Crystal	Symmetry	Method	Remark	m<sub>h</sub>* (harmonic average over directions) [m_e]
ordered NaMg<sub>0.5</sub>Zn<sub>0.5</sub>As	P-4m2, #115	r²SCAN	-	0.195
cesium rubidium sulfide CsRbS	P6<sub>3</sub>/mmc, #194	DFT-LDA	doubtful	0.629
ordered Mg<sub>0.5</sub>Cd<sub>0.5</sub>O	R3m, #160	DFT-LDA	doubtful	0.580
barium calcium zinc arsenide BaCaZnAs<sub>2</sub>	Cmc2<sub>1</sub>, #36	WC	-	0.231
ordered AlP<sub>0.4</sub>As<sub>0.2</sub>Sb<sub>0.4</sub>	I-4m2, #119	r²SCAN+SOC	-	0.281
Ag<sub>2</sub>SiS<sub>3</sub>	Cmc2<sub>1</sub>, #36	PBEsol+D3	-	0.759
TiSi<sub>6</sub>C<sub>7</sub>	R3m, #160	TASK	-	0.778
ordered InAsS<sub>0.5</sub>Te<sub>2.5</sub>	R3m, #160	r²SCAN+rVV10	doubtful: the gap is so narrow that the bands may be inverted	0.627
strontium bismuth oxide Sr<sub>5</sub>Bi<sub>2</sub>O<sub>2</sub>	P4/mmm, #123	mBEEF	-	0.226
Cu2GeCl6	R-3	r²SCAN+D3(BJ)	doubtful	3.911
strontium zinc fluoride SrZn<sub>2</sub>F<sub>6</sub>	C2/m, #12	r²SCAN+D3(BJ)-ATM	doubtful	5.396
lithium scandium gallium telluride Li<sub>2</sub>ScGaTe<sub>4</sub>	I-4, #82	HSE	doubtful	1.043
SrPtSe6	P-1	TASK	-	0.573
Mg2BeTe3	Cc	r²SCAN+D3(BJ)-ATM	-	0.445
CsKPH	P3m1, #156	DFT-LDA	doubtful: it relaxed to a cell whose proportions differ from the given one's by over 8%	1.233
ordered GaP<sub>0.6</sub>As<sub>0.4</sub>	Cm, #8	AK13	-	0.273